Simulation summary

[PBEsol] ScAuSn in P63mc, (10-10) surface, 3.9 Å film: E_vac − EF = 4.53 eV